DFT results

the reaction NH3* + F* → NH2* + HF* on Mo(110) by optB88-vdW//rev-vdW-DF2 (remark: the same calculation in rev-vdW-DF2 missed its lab check) → E_act vs. separately adsorbed reactants 1.02 eV
clean Al(111) surface, Mo atom (in F5Mo; bonded to 5 F, and to Al of the surface) of the adsorbed product of the step MoF6 → MoF5* + F*, at a coverage of 0.91/nm² by r²SCAN ΔSCF on r²SCAN+rVV10 geometries (remark: its lab check passed, but had no case like this; its calibration, in a metal, may not carry over; the product may have lower forms; about the mean of a spin-split line; less sure for a transition metal in a compound) → BE(Mo 3d5/2) relative to the Fermi edge with single-line experimental calibration 229.11 eV
antipolar o-HfO2 (010) film (Pbca, freestanding, 6 cation layers thick), +1.5% biaxially strained bare slab, indexed to a 10.0 × 5.2 × 5.0 Å cell by r²SCAN+rVV10 (remark: not checked against measurements) → eff. coordination no., cation layer 1 from the surface, avg. of both faces 5.0, eff. coordination no., cation layer 2 from the surface, avg. of both faces 6.5, eff. coordination no., cation layer 3 from the surface, avg. of both faces 6.7
Ru/Cu(110) (single adatom, 1.5% biaxial tensile strain) by DFT (PBEsol) (remark: not checked against measurements; the adatom is metastable, as it's lower once it enters or rearranges the surface) → hopping diffusion barrier E_hop along the lowest-barrier direction 0.430 eV, second-lowest directional hopping barrier for surface diffusion 2.065 eV, adatom–surface atom exchange barrier, E_ex 0.361 eV
Cu3Au-type HfIr3, structure optimized with r2SCAN by r²SCAN + Boltzmann transport with a constant mean free path (remark: this method missed its lab check) → Hall carrier density at 295 K from the absolute value of the average Hall coefficient 3.51 ×10²² cm⁻³, Hall-effect mobility at 295 K per nm of carrier mean free path 2.11 cm2/V·s
OH on Cl/Rh(111) at an Cl precoverage of 7.0 atoms/nm², 1.01 nm² surface supercell by rev-vdW-DF2 → nearest surface Rh distance from adsorbate O 2.07 angstrom, O-H bond length of the adsorbed species 1.00 angstrom
Ru2Al3 (I4/mmm), interstitial Ru by DFT (r2SCAN) (remark: this method missed its lab check on diffusion in compounds; a lower path may exist; uses lower magnetic states in which it wasn't relaxed) → migration barrier perpendicular to the c axis 0.26 eV, E_a for diffusion in the a–b plane, formation energy included, stoichiometric material at 300 °C 6.65 eV, migration barrier along c 0.37 eV, activation energy for diffusion along c (formation + migration), stoichiometric crystal at 300 °C 6.76 eV
amorphous-phase InGaZnO4, O atom (bonded to 1 In, 1 Ga and 1 Zn; 2.74 Å from the defect) at an O vacancy (charge 0; the missing O was bonded to 2 In and 1 Zn; nearest metals In at 1.8 Å, In at 1.8 Å, Zn at 2.9 Å, Zn at 3.4 Å and Ga at 3.6 Å) by HSE06 on r²SCAN geometries (remark: such values missed their lab check; a learned potential made the glass) → ¹⁷O QCC (C_Q) -3.66 MHz
a-SiO2 (4.1 OH/nm²), reaction O-H* + Ru(acac)2(CO)2 → O-Ru(acac)(CO)2* + Hacac (Ru(acac)2(CO)2 = bis(acetylacetonato)dicarbonylruthenium) at a full inhibitor layer of bis(dimethylamino)dimethylsilane (bound by SiMe2(NMe2)2 + H* → SiC4H12N* + C2H7N; 2.1 per nm²), less one molecule per cell,, 1.45 nm² surface unit cell by optB88-vdW//r²SCAN+rVV10 (remark: not checked against measurements; one patch of a glass that a learned potential made; the reference layer relaxed to a lower form; the slab has a lower form) → transition-state energy referenced to the reactants at infinite separation 0.34 eV, energy barrier with respect to the adsorbed state 1.87 eV, shift of the transition-state energy by the inhibitor, inhibited less uninhibited surface, each at its best site 0.85 eV, final-state energy with products adsorbed, relative to reactants at infinite separation -0.40 eV, reaction energy to the fully separated products, referenced to the separated reactants 0.72 eV
gaseous AlMe(OH)2, name: dihydroxo(methyl)aluminium by ωB97X-D3(BJ) → zero-point energy correction 1.725 eV
a Si dangling bond (backed by three N) near the interface of Si3N4 on the polar faces of GaN, 5.1 Å into the amorphous Si3N4 from interface 2, the N face, (000-1), of GaN against Si3N4, total charge 0, reaction: among the atoms of Si-H + NH3, a step that breaks Si-H, Si-H and N-H and forms Si-H, Si-H and H-N by DFT (r2SCAN) (remark: one path at one site in one model; a more direct path may be much lower; not checked against measurements) → E_TS − [E(neutral passivated site) + E(NH3, gas)] 2.41 eV
Ti segregated to the coincidence interface between Mo(001) and TiN(001), solute coverage 1 atom per 0.79 nm², 8:9 coincidence cell, 45° rotation, TiN strained -0.7% and -0.7% by DFT (r2SCAN) (remark: this method missed its lab check; an idealized interface, with no sites tried inside the TiN) → Rice-Wang embrittlement energy per solute atom, signed negative for embrittlers and positive for cohesion enhancers, solute ending up on the TiN fracture surface 3.43 eV, change in Griffith work of interfacial separation due to the solute, per unit area, solute on the TiN free surface after cleavage 0.69 J m-2